ZnO (zinc(II) oxide) (F-43m, No. 216), (110) surface plane, 8.2 Å film | DFT-PBE | avg. NN distance r<sub>NN</sub> 1.944 angstrom | extent of the slab's atomic coordinates along the surface normal 6.552 angstrom | separation of the closest pair of atoms 1.875 angstrom
BiSbTeSe2, sheet | PW91 (remark: doubtful: it includes the strain energy of another functional's geometry) | alloy formation energy referenced to the corresponding BiSbTe<sub>3</sub> and BiSbSe<sub>3</sub> sheets 19.70 meV per atom